[PET-OMAD-S (machine-learned potential)] tetragonal ScPt2Au intermetallic (P4/mmm): lowest optical phonon frequency at Γ (imaginary shown as negative) = 108.9 1/cm
[DFT (PBEsol)] Cd3Mg2Se4Te (Imm2): computed minimum direct energy gap = 0.781 eV